DFT results

At the transition-state theory on optB88-vdW//r2SCAN+rVV10 level, the reaction Ru(cymene)(chd·H)* + H2 → RuH(cymene)(chd·H)* + H* (with that H on an atom that held the fragment) on methylated amorphous SiO2 (a model of SiOCH), with 2.8 Si-CH3 and 1.4 OH per nm², carrying the product of O-H* + Ru(cymene)(chd) → O-Ru(cymene)(chd·H)* (1.45 nm² periodic slab, gas held at 10 Pa) (remark: not checked against measurements; a by-product's leaving isn't counted; a lower path may exist; a product has no bond to the surface, and might desorb; one patch of a glass that a learned potential made; other bonds change too; the product can fall back, so it assumes a further step that takes 1 s; the slab may have a lower form; with estimated vibrations) shows a common logarithm of the net per-site reaction rate in s⁻¹ at 150 °C, competition from other reactions ignored of -8.7, a common logarithm of the net per-site reaction rate in s⁻¹ at 250 °C, competition from other reactions ignored of -6.6, a common logarithm of the net per-site reaction rate in s⁻¹ at 350 °C, competition from other reactions ignored of -6.9 and a common logarithm of the net per-site reaction rate in s⁻¹ at 450 °C, competition from other reactions ignored of -7.4. At the HSE06-D3(BJ)//r2SCAN+rVV10 level, the reaction Zr* + 4 F* + 3 Hacac(g) → Zr vacancy + ZrF(acac)3(g) + 3 HF(g) at a top Zr atom (originally bonded to 6 F) on β-ZrF₄(1̄11) surface (1.80 nm^2 surface supercell) (remark: r2SCAN+rVV10 missed its lab check on which materials etch) shows an overall reaction energy per atom removed of 2.28 eV. According to r2SCAN+rVV10, zinc- and silicon-codoped wurtzite AlN, with 16.7% and 16.7% of cation sites occupied, respectively ((0001) film, 0% epitaxial strain, one Al₃₂Zn₈Si₈N₄₈ SQS supercell, single-domain state) (remark: not checked against measurements) has an e33 piezoelectric coefficient of 1.19 C m⁻², an e31 piezoelectric coefficient of -0.52 C m⁻², an e15 piezoelectric coefficient of -0.31 C m⁻² and a clamped-film piezoelectric coefficient e31,f of -0.85 C m⁻². At the dielectric-dependent range-separated hybrid r2SCAN level, Co-for-Te substitution in a freestanding 2H-phase MoTe₂ monolayer (remark: such values missed their lab check) shows a transition level ε(+/0) measured from the VBM of 0.54 eV, a transition level ε(+/0) measured down from the CBM of 1.36 eV, a Fermi-level position of the +1/0 charge-state transition, with the vacuum level as zero of -4.86 eV, a transition level ε(0/−) measured from the VBM of 1.28 eV, a transition level ε(0/−) measured down from the CBM of 0.62 eV and a Fermi-level position of the 0/-1 charge-state transition, with the vacuum level as zero of -4.12 eV.